DFT results

graphite (C) in P63/mmc, hexagonal, neutral vacancy (V_C) (site 1 of 2), under +3% of biaxial strain in the (0001) plane, 48-atom cell
functional: SCC-DFTB+LJ (tight binding)
remark: doubtful: the moment doesn't fit the electron count, so bands are partly filled on this k-mesh
total magnetization of the cell: 2.249 μB
largest atomic spin magnetic moment: 0.643 μB

2H-SiC, neutral missing silicon atom (V_Si), 36-atom cell
functional: PBEsol
remark: doubtful
total magnetization of the cell: 0.222 μB
largest atomic spin magnetic moment: 0.141 μB

GeCS4 in I-4, tetragonal, antimony dopant on a germanium site (Sb_Ge), 1 in 5
functional: PBEsol
total magnetization of the cell: 0.999 μB
largest atomic spin magnetic moment: 0.119 μB

Cd2GeSiO6 in R3, Ga substituting for Si, 1 in 4
functional: WC
total magnetization of the cell: 1 μB
largest atomic spin magnetic moment: 0.081 μB